## Al on Si's site with added H near the interface of nitrided SiO2 on 4H-SiC(11-20), 2.1 Å into the 4H-SiC from interface 1
DFT (r2SCAN) results
remark: one site in one model; one charge is only metastable; the passivant doesn't stay bonded at the defect; its depth differs with its charge; the same calculation in HSE06 missed its lab check
transition level above valence band of 4H-SiC (0/-1): 4.28 eV